First-principles data

Mo(cyclo-C(CHCH3)CHCHCHCHCH)* → Mo* + cyclo-C(CHCH3)CHCHCHCHCH* on Mo(321) was studied in harmonic transition-state theory on optB88-vdW//rev-vdW-DF2 (remark: the same calculation in rev-vdW-DF2 missed its lab check on barriers; no saddle, as the path falls straight to the products), where its log10 of the forward rate constant in s⁻¹ (200 °C) equals 10.2, its log10 of the forward rate constant in s⁻¹ (300 °C) equals 10.6, its log10 of the forward rate constant in s⁻¹ (400 °C) equals 10.9 and its log10 of the backward rate constant in s⁻¹ (300 °C, per site at unit coverages) equals 8.8.
the bond scission of adsorbed C2H4 that gives CH2CH* and H* on ruthenium (10-11) was studied in harmonic transition-state theory on r2SCAN+rVV10//rev-vdW-DF2 (remark: the same calculation in rev-vdW-DF2 missed its lab check on barriers), where its log10 of the forward rate constant in s⁻¹ (200 °C) equals 10.5, its log10 of the forward rate constant in s⁻¹ (300 °C) equals 10.9, its log10 of the forward rate constant in s⁻¹ (400 °C) equals 11.2, its log10 of the backward rate constant in s⁻¹ (300 °C, per site at unit coverages) equals 6.8 and its log10 of the reaction probability per collision from the gas (300 °C) equals 0.0.